First-principles data

## Zr2Hf2N3 (space group P-1), neutral missing N atom (next to 2 Hf and 4 Zr), calculated in a cell of 28 atoms
BEEF-vdW results
electronic density of states near the Fermi level (within about 0.4 eV): 0.406 states/eV per atom

## WHfAs2 (space group Pmc2_1)
MGGAC results
electronic density of states near the Fermi level (within about 0.4 eV): 0.342 states/eV per atom

## InHf2C MAX phase (space group P6_3/mmc)
MS2 results
electronic density of states near the Fermi level (within about 0.4 eV): 0.275 states/eV per atom

## GaNi3La2Ge4 (space group P-4m2), neutral antisite Ge on the Ni sublattice (4-fold site), calculated in a cell of 30 atoms
HSE06 hybrid DFT results
electronic density of states near the Fermi level (within about 0.4 eV): 0.268 states/eV per atom

## SnIn4Mg7 (space group P-3m1)
mBEEF results
electronic density of states near the Fermi level (within about 0.4 eV): 0.327 states/eV per atom

## Zr3O (space group R-3c), Zr-site Pb, on 1 of 24 sublattice sites
rev-vdW-DF2 results
electronic density of states near the Fermi level (within about 0.4 eV): 0.658 states/eV per atom

## MoTiSe3Te (space group P3m1), Se-site As (site 2 of 3), on 1 of 12 sublattice sites
vdW-DF3-opt2 results
electronic density of states near the Fermi level (within about 0.4 eV): 0.525 states/eV per atom

## CdCu2Ca5 (space group Fmmm), Cd-site Li, on 1 of 4 sublattice sites
HSE06 hybrid DFT results
electronic density of states near the Fermi level (within about 0.4 eV): 0.573 states/eV per atom

## Pd3Al (space group P4/mbm)
HISS results
electronic density of states near the Fermi level (within about 0.4 eV): 0.264 states/eV per atom

## VNbHf2N4 (space group Cm), neutral missing N atom (next to 4 Hf, 1 Nb and 1 V), calculated in a cell of 32 atoms
HSE06 hybrid DFT results
electronic density of states near the Fermi level (within about 0.4 eV): 0.188 states/eV per atom

## GaCoZr4 (space group P4/mcc), neutral missing Co atom, calculated in a cell of 24 atoms
r2SCAN meta-GGA results
electronic density of states near the Fermi level (within about 0.4 eV): 1.216 states/eV per atom

## B1 USb, neutral native Sb interstitial, calculated in a cell of 32 atoms
DFT (PBEsol) results
electronic density of states near the Fermi level (within about 0.4 eV): 3.270 states/eV per atom
spin polarization near EF: 82.85 %
maximum local spin moment: 2.213 Bohr magnetons

## Sn4ZnRh2 (space group R-3m)
r2SCAN meta-GGA results
electronic density of states near the Fermi level (within about 0.4 eV): 0.409 states/eV per atom

## ZnAgSrSi2 (space group I-4m2), Zn-site In, on 1 of 5 sublattice sites
BLYP results
electronic density of states near the Fermi level (within about 0.4 eV): 0.228 states/eV per atom

## Sc4Sb2AsTe (space group P2/m), Bi substituting for As, 1 in 4
r²SCAN+SOC results
electronic density of states near the Fermi level (within about 0.4 eV): 0.345 states/eV per atom

## PtRhY (space group Imma)
optB88-vdW results
electronic density of states near the Fermi level (within about 0.4 eV): 0.746 states/eV per atom

## FeLi6Cl8 Suzuki phase
TPSS results
remark: doubtful: the average over energy may be far from the value at the Fermi level itself, and can even change the other way
electronic density of states near the Fermi level (within about 0.4 eV): 0.280 states/eV per atom

## CoMnVSi (space group F-43m), vanadium-site Ti, on 1 of 8 sublattice sites
BEEF-vdW results
electronic density of states near the Fermi level (within about 0.4 eV): 0.756 states/eV per atom
spin polarization near EF: 52.88 %
cell spin magnetic moment: 6.741 Bohr magnetons
maximum local spin moment: 0.794 Bohr magnetons

## Al12GaZn11Hf8 (space group Fmmm)
r2SCAN meta-GGA results
remark: doubtful: the average over energy may be far from the value at the Fermi level itself, and can even change the other way
electronic density of states near the Fermi level (within about 0.4 eV): 0.262 states/eV per atom

## PtIr3 (space group P4/mmm), neutral missing Pt atom, calculated in a cell of 48 atoms
HSE06 hybrid DFT results
electronic density of states near the Fermi level (within about 0.4 eV): 0.798 states/eV per atom

## NbAu4 (space group I4/m)
r2SCAN meta-GGA results
remark: doubtful: the average over energy may be far from the value at the Fermi level itself, and can even change the other way
electronic density of states near the Fermi level (within about 0.4 eV): 0.722 states/eV per atom

## CuCa2S3 (space group C2/m)
SOGGA results
electronic density of states near the Fermi level (within about 0.4 eV): 0.140 states/eV per atom

## Zr4C3O (space group Cmmm), O-site P, on 1 of 4 sublattice sites
r²SCAN+rVV10 results
electronic density of states near the Fermi level (within about 0.4 eV): 0.236 states/eV per atom

## YSrO (space group P-1), neutral missing O atom (site 1 of 2), calculated in a cell of 36 atoms
HSE06 hybrid DFT results
electronic density of states near the Fermi level (within about 0.4 eV): 0.598 states/eV per atom